DFT results

| compound | space group | method | remark | enthalpy of mixing ΔH_mix from the Amm2 end members AlB3N4 and AlGa3N4 [meV per atom] |
|---|---|---|---|---|
| AlGa2BN4 | Amm2 | PBEsol+D3(BJ) | doubtful: it includes the strain energy of another functional's geometry | 148.7 |